The reaction O-H* + HfCpCl3 → O-Hf(C5H5)Cl2* + HCl (HfCpCl3 = trichloro(cyclopentadienyl)hafnium) on OH-terminated amorphous SiO2 (4.1 OH nm⁻²) (in-plane cell area 1.45 nm²) was studied in ωB97M-V//r2SCAN+rVV10 (remark: r2SCAN+rVV10 missed its lab check on barriers; a lower path may exist; one patch of a glass that a learned potential made; the slab has a lower form), where its activation energy from the adsorbed state equals 0.94 eV and its E_TS relative to the separated reactants equals -0.35 eV.
The ligand transfer O* + SOCl2 → O-SOCl* + Cl*, which hands Cl to a top Zr atom (originally bonded to 6 O) on bare monoclinic ZrO2(-111) (1.33 nm² cell) was studied in HSE06-D3(BJ)//r2SCAN+rVV10 (remark: not checked against measurements; the ligand ends on another atom), where its activation barrier relative to the adsorbed state equals 0.08 eV, its transition state energy with respect to the separated reactants equals -1.23 eV, its reverse barrier equals 2.13 eV and its overall activation energy, taken as the largest climb from any state to a later one equals 0.08 eV.
The reaction Ge2H6(g) → GeH3* + GeH3* (dissociative adsorption; GeH3 goes to the Si rest atom and GeH3 to the Si adatom) at an adatom and the nearest rest atom (bare Si and bare Si) on clean Si(111)-2×2 adatom surface (in-plane supercell area 1.54 nm²) was studied in rev-vdW-DF2//r2SCAN+rVV10 (remark: r2SCAN+rVV10 missed its lab check on barriers), where its activation barrier relative to the adsorbed state equals 0.52 eV, its E_TS relative to separated reactants equals 0.12 eV, its reverse barrier equals 2.10 eV and its overall reaction barrier, maximum energy rise from any state to a subsequent state equals 0.52 eV.
Within HSE06-D3(BJ)//r2SCAN+rVV10 with a CCSD(T) cluster correction, the etch step (*N)2(*NH)SiF + HF(g) + H2O(g) → (*N)2SiF2···*NH2 + H2O(g) (HF adding across the Si-N back bond (to *NH), with H2O as the proton's relay; biaxially strained by +4%) on β-Si3N4(0001) with 6.0 NH2 and 6.0 NH per nm² (1.62 nm² cell) (remark: r2SCAN+rVV10 missed its lab check on barriers; the saddle covers only part of the step) is found to have an activation barrier relative to the adsorbed reactants of 1.39 eV, a TS energy relative to isolated reactants of 0.31 eV, a backward barrier from the surface-bound products of 0.73 eV and a maximum energy increase from any state to any later state along the reaction path, counting desorption of 1.39 eV.